Calculated properties

crystal, space group, theory, remark, result
V4CSe5, C2/m, r2SCAN+SOC, -, MAE/V 0.11 MJ/m³; magnetocrystalline anisotropy energy 0.060 meV per magnetic atom
NbHf3C4, Cmmm, r²SCAN, -, calculated Eg (with SOC) 0.00 eV
IrPtBi2O8, P2/m, r²SCAN, -, distance between the nearest iridium and oxygen atoms 1.89 Å; distance between the nearest platinum and oxygen atoms 1.99 Å; distance between the nearest bismuth and oxygen atoms 2.19 Å
In3Cr4Sc2C3, C2/c, r²SCAN, -, V/N 15 Å³/atom
NbLiK2O4, P2_1/c, r²SCAN, -, E_form -2.5 eV/atom
GaMgBa3, Cmcm, r2SCAN+rVV10, "metallic, and in good metals electrons carry most of the heat", B/G 1.50; longitudinal sound velocity 2.65 km/s; transverse sound velocity 1.58 km/s; Debye sound velocity vD 1.75 km/s; Debye characteristic temperature 150 K; minimal lattice thermal conductivity (k_min) 0.27 W/(m K)
PuAgCa2O6, C2/m, r2SCAN+U, -, magnitude of the Pu spin magnetic moment with spin-orbit coupling 1.20 Bohr magnetons
NpCl3, P63/m, r2SCAN+U, -, net magnetization 1.0 Bohr magnetons per atom
C15H13Br2ClN2O3, P-1, r2SCAN+rVV10 shifted to the HSE06 gap, -, refractive index at 589 nm in a direction 45° from the b axis 1.56; principal refractive index at 589 nm (38° from a) 2.01; principal index of refraction at λ = 589 nm with vibration direction 42° from c 2.24
Au2RhBa6S, R3, r²SCAN, -, V/N 41 Å³/atom
C38H30CuN4O4, P-1, r2SCAN+rVV10, -, effective hole mass 2° away from the [110] direction 8.4 m_0
BiCa2Ba2SbS, I4mm, r2SCAN+rVV10, -, E_form -1.6 eV/atom